First-principles data

Calculations on rhombohedral In$_2$CdSiO$_6$ (R-3, #148) with r2SCAN yield a heat of formation of -1.93 eV per atom.
With r2SCAN, we obtain for orthorhombic MoW$_3$ (Pmm2, #25) a heat of formation of 0.11 eV per atom.